{"compound": "amorphous InGaZnO4 of low density (4.75 g/cm³)", "system": "In atom (bonded to 6 O; 3.84 Å from the defect) at an O vacancy (charge 0; the missing O was bonded to 2 Ga and 1 Zn; nearest metals Zn at 1.3 Å, Ga at 1.6 Å, Ga at 1.7 Å, Ga at 3.5 Å and In at 3.8 Å)", "method": "r2SCAN", "remark": "such values missed their lab check, which had only other elements; a learned potential made the glass; the sign means little, as η is near 1", "quadrupole coupling C_Q of ¹¹⁵In [MHz]": 236, "field-gradient asymmetry η": 0.95}